| crystal | space group | theory | remark | ΔE_mix vs. I41/amd BiVO4 and I41/amd InVO4 [meV per atom] |
|---|---|---|---|---|
| indium bismuth vanadium oxide (InBiV2O8) | I-4m2 | PBEsol | doubtful: the cell and its end members may not have kept one structure | 26.74 |